Within PBEsol, rutile TiO2 ((111) film coherently strained to IrO2, space group Cm, axes of the ideal rutile cell with a ≤ b) (remark: not checked against measurements; functionals disagree on whether it's polar; its symmetry isn't settled; undoped rutile TiO2 comes out much too soft) is found to have a mean Ti polar displacement along the a axis of 0.002 Å, a mean polar displacement Δ_Ti along b of 0.002 Å and a mean Ti polar displacement along the c axis of 0.007 Å.
Within r2SCAN+rVV10, BaTiO3 perovskite (1 Ca_Ti + 1 O vacancy per 8 f.u.) (stress-free P1 cell, most stable ordering found, pseudocubic frame with a ≤ b ≤ c) (remark: not checked against measurements; a lower form of the perovskite cell exists; functionals give different space groups; includes local shifts around the defects) is found to have a mean Ti polar displacement along the a axis of 0.009 Å, a mean polar displacement Δ_Ti along b of 0.067 Å and a mean Ti polar displacement along the c axis of 0.061 Å.
Within r2SCAN+rVV10, anatase TiO2:La (2 La replacing Ti, 1 O vacancy, 16-formula-unit cell) (lowest-energy config. found, stress σ = 0, s.g. P1, ideal anatase axes a ≤ b) (remark: not checked against measurements; the anatase cell is partly reconstructed; an anion lies between two sites, so this means little; functionals give different space groups; includes local shifts around the defects) is found to have a mean Ti polar displacement along the a axis of 0.004 Å, a mean polar displacement Δ_Ti along b of 0.018 Å and a mean Ti polar displacement along the c axis of 0.037 Å.
perovskite SrTiO3 with 1 Sr replaced by Ba in a supercell of 4 formula units ((111) film clamped to the lattice of SrRuO3, space group Pm, pseudocubic axes a ≤ b ≤ c) was studied in r2SCAN+rVV10 (remark: not checked against measurements; functionals disagree on how polar it is; for one orientation of the dopants; omits the quantum motion that keeps real SrTiO3 non-polar; includes local shifts around the defects), where its mean Ti polar displacement along the a axis equals 0.045 Å, its mean polar displacement Δ_Ti along b equals 0.056 Å and its mean Ti polar displacement along the c axis equals 0.056 Å.
Within PBEsol, rutile TiO2 ((100) film clamped to the lattice of RuO2, space group Pnn2, the ideal rutile cell's axes) (remark: not checked against measurements; undoped rutile TiO2 comes out much too soft) is found to have a mean Ti polar displacement along the a axis of 0.000 Å, a mean polar displacement Δ_Ti along b of 0.000 Å and a mean Ti polar displacement along the c axis of 0.183 Å.
Within LDA, perovskite SrTiO3 with 1 substitutional Ga_Ti and 1 interstitial H in 8 formula units (lowest-energy configuration found, zero stress, space group Pm, pseudocubic axes with a ≤ b ≤ c) (remark: not checked against measurements; functionals disagree on whether it's polar; omits the quantum motion that keeps real SrTiO3 non-polar; includes local shifts around the defects) is found to have a mean Ti polar displacement along the a axis of 0.015 Å, a mean polar displacement Δ_Ti along b of 0.058 Å and a mean Ti polar displacement along the c axis of 0.000 Å.
Within LDA, perovskite SrTiO3 with 1 Ce for Ti in 8 formula units (stress-free, space group R3, pseudocubic axes a ≤ b ≤ c) (remark: not checked against measurements; omits the quantum motion that keeps real SrTiO3 non-polar; includes local shifts around the defects) is found to have a mean Ti polar displacement along the a axis of 0.092 Å, a mean polar displacement Δ_Ti along b of 0.092 Å and a mean Ti polar displacement along the c axis of 0.092 Å.
Within LDA, TiO2 in the rutile structure with Al on 2 of the Ti sites and 1 O site left vacant in 8 formula units (most stable configuration found, cell and ions fully relaxed, Cm symmetry, ideal rutile axes (a ≤ b)) (remark: not checked against measurements; a lower form of the rutile cell exists; undoped rutile TiO2 comes out much too soft; includes local shifts around the defects) is found to have a mean Ti polar displacement along the a axis of 0.033 Å, a mean polar displacement Δ_Ti along b of 0.033 Å, a mean Ti polar displacement along the c axis of 0.041 Å and a point-charge polarization with formal ionic charges of 11.5 μC/cm2.
rutile TiO2 with 1 Mg for Ti and 1 interstitial Mg in 8 formula units (lowest arrangement found, stress-free, space group P1, the ideal rutile cell's axes a ≤ b) was studied in LDA (remark: not checked against measurements; undoped rutile TiO2 comes out much too soft; includes local shifts around the defects), where its mean Ti polar displacement along the a axis equals 0.059 Å, its mean polar displacement Δ_Ti along b equals 0.059 Å, its mean Ti polar displacement along the c axis equals 0.016 Å and its point-charge polarization with formal ionic charges equals 9.6 μC/cm2.
TiO2 in the rutile structure with Al on 2 of the Ti sites and 1 O site left vacant in 16 formula units (min-energy config. found, (110) film, 50% of full strain to RuO2 lattice, SG Cm, ideal rutile axes, a ≤ b) was studied in LDA (remark: not checked against measurements; the rutile cell can't hold a distortion that may lower it; for one orientation of the dopants; undoped rutile TiO2 comes out much too soft; includes local shifts around the defects), where its mean Ti polar displacement along the a axis equals 0.036 Å, its mean polar displacement Δ_Ti along b equals 0.036 Å and its mean Ti polar displacement along the c axis equals 0.053 Å.
anatase TiO2 with 1 Y for Ti and 1 Ta for Ti in 16 formula units (lowest arrangement found, stress-free, space group P1, the ideal anatase cell's axes a ≤ b) was studied in LDA (remark: not checked against measurements; includes local shifts around the defects), where its mean Ti polar displacement along the a axis equals 0.000 Å, its mean polar displacement Δ_Ti along b equals 0.014 Å and its mean Ti polar displacement along the c axis equals 0.002 Å.
Within PBEsol, the Ruddlesden-Popper phase Ba3Ti2O7 ((001) film at +2% biaxial strain, space group Fmm2, the ideal Ruddlesden-Popper cell's axes a ≤ b) (remark: not checked against measurements) is found to have a mean Ti polar displacement along the a axis of 0.140 Å, a mean polar displacement Δ_Ti along b of 0.140 Å and a mean Ti polar displacement along the c axis of 0.000 Å.